Calculated properties

Crystal  System  Theory  Remark  Result
hydroxylated monoclinic HfO2(-111) with terminal and bridging OH densities of 2.3 and 2.3 nm⁻² respectively  band of the Si-O stretch of O bonded to Hf and Si (one mode per cell) at the reacting site after the step O-H* + SiH3(NSi2H6) → O-SiH3* + disilazane, cell area 1.3 nm²  r2SCAN+rVV10  not checked against measurements; the product may have lower forms  infrared intensity (per cell, field normal to the surface) 4.2 km/mol
amorphous Si3N4 with 4.3 NH2 and 4.3 NH per nm²  band of the antisymmetric N-H stretch of hydrogen-bonded NH2 bonded to Si (one mode per cell) at the reacting site after the step N-H* + SiMe3(NMe2) → N-SiMe3* + HNMe2, 1.2 nm² cell  rev-vdW-DF2  not checked against measurements; one small patch, and a learned potential made the glass; the product may have lower forms  infrared intensity (per cell, field normal to the surface) 1.2 km/mol
OH-terminated α-cristobalite SiO2(101) with 4.9 single Si-OH groups per nm²  band of the O-H stretch of OH bonded to Hf (the highest in wavenumber of 3 such; one mode per cell) at the reacting site before the step Hf-O-H* + SiH(NMe2)3 → Hf-O-SiH(NMe2)2* + HNMe2 (earlier: HfCl4 binds at O-H and loses Cl as HCl, then H2O replaces the grafted group's Cl with OH, releasing HCl (three times)), cell area 1.6 nm²  DFT-PBEsol  not checked against measurements  infrared intensity (per cell, field normal to the surface) 110 km/mol
clean Ru(0001)  band of the Ru-O stretch of O bonded to Mo and Ru (mixed with the Mo-Cl stretch of Cl bonded to Mo; one mode per cell) at the reacting site after the step MoO2Cl2 → MoOCl2* + O*, cell area 1.0 nm²  DFT-PBEsol  not checked against measurements; the product may have lower forms  infrared intensity (per cell, field normal to the surface) 3.9 km/mol
otherwise H-covered Si(110)  band of the antisymmetric deformation of SiH3 bonded to Si (mixed with the antisymmetric deformation of SiH3 bonded to Ge; 2 modes per cell) at the reacting site after the step Si2H6(g) → SiH3* + SiH3* (at two bonded surface atoms (bare Si and bare Ge)), 1.3 nm² cell  rev-vdW-DF2  not checked against measurements; the product may have lower forms  infrared intensity (per cell, field normal to the surface) 0.5 km/mol
amorphous InGaZnO4 surface carrying 6.9 × 10¹⁴ OH/cm²  band of the rock of CH3 bonded to N (mixed with the antisymmetric N-C stretch of CH3 bonded to N; the 4th highest in wavenumber of 4 such; one mode per cell) at the reacting site before the step O-H* + O-SiMe2(NMe2)* → (O)2SiMe2* + HNMe2 (earlier: SiMe2(NMe2)2 binds at O-H and loses NMe2 as HNMe2), cell area 1.2 nm²  r2SCAN+rVV10  not checked against measurements; one small patch, and a learned potential made the glass  infrared intensity (per cell, field normal to the surface) 0.6 km/mol
AlN(10-10) with 1 ML NH2 atop surface Al and 1 ML H atop surface N (one per site)  band of the bend of NH bonded to Al and Hf (mixed with the antisymmetric Hf-N stretch of NH2 bonded to Hf; the lower in wavenumber of 2 such; one mode per cell) at the reacting site after the step N-H* + N-Hf(NH2)3* → (N)2Hf(NH2)2* + NH3 (earlier: HfCl4 binds at N-H and loses Cl as HCl, then NH3 replaces the grafted group's Cl with NH2, releasing HCl (three times)), cell area 0.9 nm²  rev-vdW-DF2  not checked against measurements; the product may have lower forms  infrared intensity (per cell, field normal to the surface) 0.1 km/mol
GaN(10-10), with one NH2 on each top Ga and one H on each top N  band of the N-H stretch of weakly hydrogen-bonded NH bonded to three Ga (one mode per cell) at the reacting site before the step N-H* + SiMe3(NMe2) → N-SiMe3* + HNMe2, 1.0 nm² cell  rev-vdW-DF2  not checked against measurements  infrared intensity (per cell, field normal to the surface) 9.8 km/mol
clean Ir(111)  band of the Ir-H stretch of IrH bonded to 9 Ir (one mode per cell) at the reacting site before the step Me* + H* → CH4 (earlier: CH4 dissociates at a bond to H), cell area 1.0 nm²  rev-vdW-DF2  not checked against measurements  infrared intensity (per cell, field normal to the surface) 0.3 km/mol
hydroxylated (0001) surface of α-Al2O3 at a bridging OH coverage of 15.3 nm⁻²  band of the antisymmetric Mo-Cl stretch of Cl bonded to Mo (2 modes per cell) at the reacting site before the step O-MoCl4* + H2O → O-MoCl3(OH)* + HCl (earlier: MoCl5 binds at O-H and loses Cl as HCl), cell area 1.4 nm²  DFT-PBEsol  not checked against measurements; less sure, as it couples to atoms that were held  infrared intensity (per cell, field normal to the surface) 6.3 km/mol
clean Mo(110)  band of the bend of CH bonded to two C and two Mo (mixed with the bend of CH bonded to two C and Mo; the 2nd highest in wavenumber of 5 such; 2 modes per cell) at the reacting site after the step C5H5* → C5H4* + H* (earlier: Cp is adsorbed alone), cell area 1.1 nm²  r2SCAN+rVV10  not checked against measurements; the product may have lower forms  infrared intensity (per cell, field normal to the surface) 0.8 km/mol
zinc-blende ZnS(110), with one H2S for each top Zn, a third of them split into SH and H  band of the Mo-S stretch of S bonded to Mo and Zn (one mode per cell) at the reacting site after the step S-H* + MoO2Cl2 → S-MoO2Cl* + HCl, 1.2 nm² cell  DFT-PBEsol  not checked against measurements; the product may have lower forms; rough, from few k-points  infrared intensity (per cell, summed over both in-plane directions) 57 km/mol